DFT results

Q: What does hybrid DFT (HSE06) give for a neutral Ga vacancy defect in HfRh<sub>2</sub>Ga (I4/mmm, tetragonal) (cell size N<sub>atoms</sub> = 32)?
A: The mean density of states in a window of roughly ±0.4 eV centred on E<sub>F</sub> is 0.278 states/eV per atom.